Computed values

## Sc2PbZrO6 [R32, no. 155]
MACE-MPA-0 (machine-learned potential) results
minimum optical phonon frequency ω_min at the Γ point (imaginary modes negative): -253.8 1/cm

## GeSi5 [Imm2, no. 44], under uniaxial strain of +2% in the [001] direction
CHGNet 0.3.0 (machine-learned potential) results
minimum optical phonon frequency ω_min at the Γ point (imaginary modes negative): 107.3 1/cm

## Ba2ZrTiO6 [Fm-3m, no. 225]
DFT-PBE results
minimum optical phonon frequency ω_min at the Γ point (imaginary modes negative): 85.26 1/cm
average high-frequency dielectric constant: 5.636
directionally averaged long-wavelength refractive index: 2.374
birefringence Δn (ne − no): 0.000

## Ga5AlN6 [R3, no. 146]
GFN1-xTB (tight binding) results
minimum optical phonon frequency ω_min at the Γ point (imaginary modes negative): 99.26 1/cm

## Be3PBi [Pmm2]
PET-OMat-S (machine-learned potential) results
minimum optical phonon frequency ω_min at the Γ point (imaginary modes negative): -53.84 1/cm

## Ca4Mg7Zn [Amm2, no. 38]
MACE-MPA-0 (machine-learned potential) results
minimum optical phonon frequency ω_min at the Γ point (imaginary modes negative): 58.31 1/cm

## perovskite CsCdF3, under uniaxial strain of +1% in the [110] direction
DFT-PBEsol results
minimum optical phonon frequency ω_min at the Γ point (imaginary modes negative): 73.91 1/cm

## Pb2SnI6 [P-3m1, no. 164], (0001) biaxial strain, ε = +3%
rVV10 results
minimum optical phonon frequency ω_min at the Γ point (imaginary modes negative): 16.29 1/cm

## orthorhombic BaI2, uniaxial ε_[100] = +2.25%, ε⊥ = 0
DFT-PBE results
minimum optical phonon frequency ω_min at the Γ point (imaginary modes negative): 13.37 1/cm
average high-frequency dielectric constant: 4.137

## Ga2BAs3 [P3m1], +2% biaxial strain in the (0001) plane, other dimensions held
DFT (r2SCAN) results
minimum optical phonon frequency ω_min at the Γ point (imaginary modes negative): 61.22 1/cm

## KLaRu2O6 [Amm2]
DFT-PBEsol results
minimum optical phonon frequency ω_min at the Γ point (imaginary modes negative): 109.4 1/cm

## V2MnCoAs2 [R3m, no. 160], (11-20) biaxial strain, ε = -1.5%
DFT-PBE results
minimum optical phonon frequency ω_min at the Γ point (imaginary modes negative): 141.8 1/cm

## Ga2AlAs3 [Imm2, no. 44], (001) biaxial strain, ε = -2%
DFT-PBEsol results
minimum optical phonon frequency ω_min at the Γ point (imaginary modes negative): 73.41 1/cm

## InAlPSb [P-4m2], on the lattice of InAlAsSb
MACE-MPA-0 (machine-learned potential) results
minimum optical phonon frequency ω_min at the Γ point (imaginary modes negative): 54.55 1/cm

## Cd3Zn3As4 [P-42m, no. 111]
PET-OMat-S (machine-learned potential) results
minimum optical phonon frequency ω_min at the Γ point (imaginary modes negative): -29.77 1/cm

## Ba2HfZrO6 [P4/mmm, no. 123]
DFT-PBEsol results
minimum optical phonon frequency ω_min at the Γ point (imaginary modes negative): 84.85 1/cm